First-principles data

DFT (r2SCAN) run on TaNbO₅ (space group P2₁/c) finished: electron mass (along b) = 0.65 m_e, electron mass (at 4° from c) = 1.1 m_e, electron mass (at 4° from the normal to the bc plane) = 1.4 m_e
r²SCAN+rVV10 run on Cs₃RbCu₂P₂ (space group Pm) finished: formation energy = -0.41 eV/atom
DFT (r2SCAN) run on Tl₆UO₁₂ (space group R3̄) finished: elastic constant (C11) = 172 GPa, elastic constant (C12) = 108 GPa, elastic constant (C13) = 112 GPa, elastic constant (C33) = 193 GPa, elastic constant (C44) = 43.5 GPa, elastic constant (C14) = -13.0 GPa
r²SCAN+U run on Cu₂NiO₃ (space group Pmmn) finished: electron density of states mass = 6.8 m_e, effective density of conduction states at 300 K = 4.4e+20 per cm³, distance to the next conduction band of its spin = 0.00 eV, hole mass = 2.1 m_e, hole density of states mass = 7.0 m_e, effective density of valence states at 300 K = 4.6e+20 per cm³
DFT (r2SCAN) run on SrIrPdGe₂ (space group I4̄m2) finished: reflectance (450 nm) = 38 %, reflectance (550 nm) = 40 %, reflectance (633 nm) = 52 %, reflectance (650 nm) = 52 %
r²SCAN+rVV10 shifted to the HSE06 gap run on InNpI₆ (space group C2) finished: refractive index at long wavelengths = 2.17, electronic permittivity = 4.73, refractive index at 589 nm = 2.51, birefringence at long wavelengths = 0.104, birefringence at 589 nm = 0.480, onset of direct absorption at 1 per μm = 2.09 eV
DFT (r2SCAN) run on Zr₃Ni₈Au (space group P3m1) finished: electrons per atom (filled shells, Zr 4d) = 3.2, band centre from the Fermi level (filled shells, Zr 4d) = -2.80 eV, electrons per atom (filled shells, Ni 3d) = 8.8, band centre from the Fermi level (filled shells, Ni 3d) = -2.13 eV, electrons per atom (filled shells, Au 5d) = 9.6, band centre from the Fermi level (filled shells, Au 5d) = -5.41 eV
hybrid DFT (HSE06) run on Ti₂Se₃ (space group P3̄1c) finished: sizes of the largest moments within atomic spheres (Ti) = 0.80 μB